formula  system  functional  remark  result
the aqueous cleavage of the Si-O bond of Si(OH)F2-OSiH3 (a cluster model of SiO2) by water  1 further explicit water, in pure water, associative path  ωB97M-V/SMD//B3LYP-D4  this method missed its lab check  Eel(reactant complex) − Eel(separated reactants) -31.7 kJ/mol; ΔE‡_el (separated reactants → TS1, Si-O bond formation) -17.2 kJ/mol; electronic energy of the first intermediate (adduct) relative to the separated reactants -25.3 kJ/mol; electronic energy ΔE of the second TS (transfer of H) measured from the separated reactants 10.7 kJ/mol; electronic energy of the addition intermediate Int2 relative to the separated-reactant asymptote 4.1 kJ/mol; ΔE(TS3, H transfer) relative to isolated reactants 3.7 kJ/mol
aqueous cleavage of the Si-Si bond of Si(OH)-Si at a corner of a ten-atom cage cut from silicon and capped with H, as on a (111) face (a cluster model of silicon) by acid hydrolysis with H3O⁺  direct mechanism with no adduct intermediate, 3 additional explicit waters, etchant concentration 1 mol/L  ωB97M-V/SMD//B3LYP-D4  this method missed its lab check; probably too high, as the hydronium must stay beside the bond  Eel(reactant complex) − Eel(separated reactants) -37.0 kJ/mol; electronic energy of the transition state relative to the separated reactants (Si-O forms, Si-Si breaks and 3 H transfers) 85.9 kJ/mol; electronic energy of the exit-channel complex relative to the separated-reactant asymptote -88.0 kJ/mol
aqueous HF-assisted H2O2 oxidation of the Ge-H bond of GeH2(GeH3)-H, a cluster model for germanium  3 extra waters included explicitly, relative to the preassociated etchant at 1 M, single-step oxidation path  ωB97M-V/SMD//B3LYP-D4  this method missed its lab check  Eel(reactant complex) − Eel(separated reactants) -16.2 kJ/mol; electronic energy of the exit-channel complex relative to the separated-reactant asymptote -397.0 kJ/mol
aqueous reaction SiF3-NHSiH3 + OH⁻ (Si–N scission, SiN_x cluster model)  1 additional explicit water molecule(s), etchant 1 mol/L, associative pathway  ωB97M-V/SMD//B3LYP-D4  this method missed its lab check; with so few waters the separated reactants lie too high, so the etchant seems too reactive  Eel(reactant complex) − Eel(separated reactants) -69.3 kJ/mol; electronic energy of the first transition state (Si–O bond formation with 2 hydrogen transfers) with respect to the isolated reactants -32.4 kJ/mol; adduct-intermediate electronic energy measured from the reactants at infinite separation -163.5 kJ/mol; TS2 electronic energy referenced to the free reactants (Si-N bond-breaking step involving 2 H transfers) -86.8 kJ/mol; electronic energy of the exit-channel complex relative to the separated-reactant asymptote -185.0 kJ/mol
aqueous oxidation of the Si-Si bond of SiH2(NH2)-SiH3 (a cluster model of silicon-rich nitride) by H2O2  3 additional explicit water molecules, 1 M etchant, stepwise oxidation  ωB97M-V/SMD//B3LYP-D4  this method missed its lab check  Eel(reactant complex) − Eel(separated reactants) -34.1 kJ/mol; electronic energy of the first intermediate relative to the separated reactants (with the bond whole) -8.4 kJ/mol; electronic energy of the second transition state relative to the separated reactants (Si-O forms and Si-O breaks) 0.1 kJ/mol; electronic energy of the addition intermediate Int2 relative to the separated-reactant asymptote -76.4 kJ/mol; electronic energy of the exit-channel complex relative to the separated-reactant asymptote -609.4 kJ/mol
aqueous-phase scission of the germanium–silicon bond in Ge(SiH3)2(OH)-SiH3 (a molecular model for SiGe) by the NH2O⁻ ion  3 added explicit waters, c(etchant) = 1 mol/L, along the associative path  ωB97M-V/SMD//B3LYP-D4  this method missed its lab check  Eel(reactant complex) − Eel(separated reactants) -58.7 kJ/mol; electronic energy of the first transition state (Ge–O bond formation with hydrogen transfer) with respect to the isolated reactants -35.8 kJ/mol; electronic energy of the first intermediate (adduct) relative to the separated reactants -52.6 kJ/mol; electronic energy of the bond-cleaved second intermediate (new substituent at the center) measured from the reactants at infinite separation 10.9 kJ/mol; ΔE(TS3, H transfer) relative to isolated reactants 37.4 kJ/mol; electronic energy of the exit-channel complex relative to the separated-reactant asymptote -57.3 kJ/mol
breaking of the Zr-O bond in a cluster model of ZrO2, ZrF3-OZr(OH)3, by aqueous H2O2 along a pathway that preserves the latter's O-O bond  3 added explicit waters, c(etchant) = 1 mol/L, via initial addition of the new group to the metal  ωB97M-V/SMD//B3LYP-D4  this method missed its lab check; includes the metal's uptake of water; the metal may hold too few waters; forms with a further bridge, which can be much lower, were left out  Eel(reactant complex) − Eel(separated reactants) -159.3 kJ/mol; ΔE‡_el (separated reactants → TS1, Zr-O bond formation) -146.4 kJ/mol; electronic energy change from the separated reactants to the first intermediate (metal bearing a new group other than water, bond still intact) -167.0 kJ/mol; electronic energy ΔE of the second TS (transfer of H) measured from the separated reactants -159.7 kJ/mol; ΔE(TS3, H transfer) relative to isolated reactants -180.6 kJ/mol
the aqueous cleavage of the Ge-O bond of Ge(GeH3)3-OH (a cluster model of germanium) by acid hydrolysis with H3O⁺  3 further explicit waters, etchant at 1 mol/L, associative path  ωB97M-V/SMD//B3LYP-D4  this method missed its lab check  Eel(reactant complex) − Eel(separated reactants) -55.0 kJ/mol; electronic energy of the first transition state (Ge–O bond formation with hydrogen transfer) with respect to the isolated reactants -30.0 kJ/mol; adduct-intermediate electronic energy measured from the reactants at infinite separation -48.0 kJ/mol; electronic energy of the exit-channel complex relative to the separated-reactant asymptote -54.5 kJ/mol
cleavage of the Si–N bond in the silicon nitride model cluster Si(OH)3-NHSi(OH)3 by aqueous OH⁻ in the presence of N(CH3)4⁺  associative reaction path, 1 M etchant as a preformed complex, 3 added explicit waters  ωB97M-V/SMD//B3LYP-D4  this method missed its lab check  Eel(reactant complex) − Eel(separated reactants) -107.2 kJ/mol; electronic energy of the first transition state (Si–O bond formation with hydrogen transfer) with respect to the isolated reactants -66.9 kJ/mol; electronic energy of the first intermediate (adduct) relative to the separated reactants -95.9 kJ/mol; electronic energy ΔE of the second TS (transfer of H) measured from the separated reactants -57.2 kJ/mol; electronic energy of the addition intermediate Int2 relative to the separated-reactant asymptote -110.6 kJ/mol; relative electronic energy of TS3 (Si-N scission, separated reactants set to zero) -102.2 kJ/mol
aqueous cleavage of the Ti-N bond of Ti(OOH)(OH)2-NHTi(OH)3 (a cluster model of titanium nitride in peroxide) by HO2⁻ (keeping its O-O bond)  3 added explicit waters, c(etchant) = 1 mol/L, via initial addition of the new group to the metal  ωB97M-V/SMD//B3LYP-D4  this method missed its lab check; includes the metal's uptake of water; the metal may hold too few waters; forms with a further bridge, which can be much lower, were left out  Eel(reactant complex) − Eel(separated reactants) -132.1 kJ/mol; electronic energy ΔE of the second TS (transfer of H) measured from the separated reactants -111.1 kJ/mol; ΔEel of INT2 vs. separated reactants (scissile bond intact, new non-aqua ligand on the metal) -161.8 kJ/mol; ΔE(TS3, H transfer) relative to isolated reactants -141.9 kJ/mol
the aqueous cleavage of the Si-Si bond of Si(OH)3-SiH2CH3 (a cluster model of carbon-doped silicon) by HF2⁻  3 further explicit waters, etchant at 1 mol/L, associative path  ωB97M-V/SMD//B3LYP-D4  this method missed its lab check  Eel(reactant complex) − Eel(separated reactants) -55.2 kJ/mol; electronic energy of the first transition state (Si–F bond formation with hydrogen transfer) with respect to the isolated reactants -10.4 kJ/mol; adduct-intermediate electronic energy measured from the reactants at infinite separation -40.7 kJ/mol; ΔEel of the second saddle point vs. separated reactants, Si-Si breaks and H transfer 19.1 kJ/mol; electronic energy of the exit-channel complex relative to the separated-reactant asymptote -176.5 kJ/mol
reaction Si(C2H5)(CH3)2-OSiH3 + OH⁻ (aqueous Si–O cleavage, cluster model for silylated oxides or low-k films)  3 added explicit waters, c(etchant) = 1 mol/L, along the associative path  ωB97M-V/SMD//B3LYP-D4  this method missed its lab check  Eel(reactant complex) − Eel(separated reactants) -28.6 kJ/mol; ΔE‡_el (separated reactants → TS1, Si-O bond formation) 1.2 kJ/mol; adduct-intermediate electronic energy measured from the reactants at infinite separation -10.0 kJ/mol; ΔE(TS2, Si–O cleavage) relative to separated reactants -9.0 kJ/mol; electronic energy of the exit-channel complex relative to the separated-reactant asymptote -65.2 kJ/mol
the aqueous cleavage of the Si-O bond of SiH(CH3)2-OSiH3 (a cluster model of a silylated oxide or low-k film) by H3PO4  3 further explicit waters, etchant at 1 mol/L, direct path with no adduct  ωB97M-V/SMD//B3LYP-D4  this method missed its lab check  Eel(reactant complex) − Eel(separated reactants) -36.2 kJ/mol; electronic energy of the transition state relative to the separated reactants (Si-O forms, Si-O breaks and 2 H transfers) 36.6 kJ/mol; electronic energy of the exit-channel complex relative to the separated-reactant asymptote -39.8 kJ/mol
aqueous-phase reaction of H3PO4 with SiH3–NHSiH3 (hydrogen-rich nitride or polysilazane cluster model) that breaks the Si–N bond  3 added explicit waters, c(etchant) = 1 mol/L, along the associative path  ωB97M-V/SMD//B3LYP-D4  this method missed its lab check  Eel(reactant complex) − Eel(separated reactants) -27.7 kJ/mol; adduct-intermediate electronic energy measured from the reactants at infinite separation -66.6 kJ/mol; ΔE(TS2, Si–N cleavage) relative to separated reactants -51.4 kJ/mol; electronic energy of the exit-channel complex relative to the separated-reactant asymptote -87.9 kJ/mol
wet-chemical oxidation by aqueous ClO⁻ of the Ge-H bond in GeH3-H  +3 explicit H2O, 1 M etchant, 1-step oxidation  ωB97M-V/SMD//B3LYP-D4  this method missed its lab check  Eel(reactant complex) − Eel(separated reactants) -15.0 kJ/mol; electronic energy of the transition state relative to the separated reactants (Ge-O forms, H-O forms, Ge-H breaks and O-Cl breaks) 87.7 kJ/mol; electronic energy of the exit-channel complex relative to the separated-reactant asymptote -387.4 kJ/mol
H2O2/HCl(aq) oxidation of the Si-H bond of SiH-H at the edge of an H-passivated 10-Si-atom cage cut from bulk silicon, mimicking (100) silicon  3 extra waters included explicitly, relative to the preassociated etchant at 1 M, single-step oxidation path  ωB97M-V/SMD//B3LYP-D4  this method missed its lab check  Eel(reactant complex) − Eel(separated reactants) -22.0 kJ/mol; electronic energy of the exit-channel complex relative to the separated-reactant asymptote -460.0 kJ/mol